tetragonal CsGaMg2Se4 in I-42m; TM; conduction-band effective mass: 0.19 mₑ
monoclinic Cs3KLi2P2 in Pm; vdW-DF; conduction-band effective mass: 0.22 mₑ
ScIn3O6 in R3; DFT-HSE06; conduction-band effective mass: 0.29 mₑ
monoclinic Br2Cl2CsCu2Tl in C2; r²SCAN+SOC; conduction-band effective mass: 0.94 mₑ
monoclinic Ba2CdO3 in C2/c; TASK; conduction-band effective mass: 0.54 mₑ
RbIn4I5 in I4/m; mTASK; conduction-band effective mass: 0.46 mₑ
monoclinic Na2O3Pd in C2/m; DFT-PBEsol; conduction-band effective mass: 1.34 mₑ
Mg2SnSiP4 in I-4; DFT (LDA) (remark: doubtful); conduction-band effective mass: 0.60 mₑ
tetragonal Ag2BO4Sc in I-4; vdW-DF3-opt2; conduction-band effective mass: 0.49 mₑ
Al5P3Sb2 in R3m; DFT-HSE06; conduction-band effective mass: 0.35 mₑ
Y2AlGaW2O12 in P-3; DFT-PBEsol; conduction-band effective mass: 1.04 mₑ
monoclinic trititanium tetranitride (Ti3N4) in C2/m; DFT-r2SCAN; conduction-band effective mass: 0.64 mₑ
cubic CaHgNaSb in F-43m; DFT-r2SCAN; conduction-band effective mass: 0.19 mₑ
monoclinic C2F4InLu3 in Cm; DFT-r2SCAN; conduction-band effective mass: 0.51 mₑ
orthorhombic CdMg2O8Ti2Zn in Imm2; r²SCAN+D3(BJ)-ATM; conduction-band effective mass: 0.95 mₑ
BaGa2S2Te2 in Cccm; DFT-PBEsol; conduction-band effective mass: 0.39 mₑ